Calculated properties

alpha-Al2O3 (R-3c), Si on Al's site next to interstitial O, charge 0, spin 1/2, about C1 symmetry, nucleus: O with 3 Al at 1.85 to 2.16 Å and 2 O at 1.89 to 2.08 Å, part of the defect and with the most spin by r2SCAN on HSE06 geometries (remark: this charge is never the stable one) -> ¹⁷O CQ -6.98 MHz, Voronoi spin population of the atom 0.476 electrons
HfO2 (Pca21), Y on Hf's site next to a vacancy of O, charge +2, spin 1/2, on the O site with 3 Hf at a mean 2.10 Å, about C1 symmetry, nucleus: O with 2 Hf at 2.11 to 2.13 Å, 1 O at 2.30 Å and 1 Y at 2.34 Å, with the most spin by r2SCAN on HSE06 geometries (remark: the electron may be partly the host's own) -> ¹⁷O CQ -8.34 MHz, Voronoi spin population of the atom 0.522 electrons
HfZrO4 (#7), La–Ta complex (La_{Zr}–Ta_{Hf}), polar orthorhombic phase, Hf and Zr in alternate (001) planes, charge -1, spin 1/2, about C1 symmetry, nucleus: O with 1 Ta at 2.14 Å, 2 Zr at 2.14 to 2.29 Å and 1 Hf at 2.20 Å, 2.14 Å from the atom with the most spin by PBEsol on HSE06 geometries (remark: the sign means little, as η is near 1) -> ¹⁷O CQ -1.06 MHz
monoclinic ZrO2 (#14), Zr-site Au (Au_{Zr}), charge +2, spin 1/2, about C1 symmetry, nucleus: O with 3 Zr at 2.07 to 2.13 Å, 2.66 Å from the atom with the most spin by PBEsol on HSE06 geometries (remark: the sign means little, as η is near 1) -> ¹⁷O CQ -1.24 MHz
HfSiO4 (I41/amd), P on Si's site next to Ti on Hf's site, charge -2, spin 1/2, about C1 symmetry, nucleus: O with 1 P at 1.56 Å and 1 Hf at 2.07 Å, 2.75 Å from the atom with the most spin by r2SCAN on HSE06 geometries -> ¹⁷O CQ -5.55 MHz, Voronoi spin population of the atom 0.018 electrons
cubic MgO (#225), N–Na complex (N_{O}–Na_{Mg}), charge +1, spin 1/2, about Cs symmetry, nucleus: O with 6 Mg at 2.09 to 2.17 Å, 2.7 Å from the atom with the most spin, mean of 2 alike by DD-PBE0 on HSE06 geometries (remark: this charge is never the stable one; the sign means little, as η is near 1) -> ¹⁷O CQ 0.78 MHz
beta-Ga2O3 (C2/m), Fe on Ga's site next to S on O's site, charge 0, spin 5/2, on the O site with 3 Ga at a mean 1.91 Å and the Ga site with 6 O at a mean 2.00 Å, about C1 symmetry, nucleus: O with 3 Ga at 1.86 to 2.10 Å and 1 Fe at 2.01 Å, 2.01 Å from the atom with the most spin by r2SCAN on HSE06 geometries -> ¹⁷O CQ -2.54 MHz, Voronoi spin population of the atom 0.104 electrons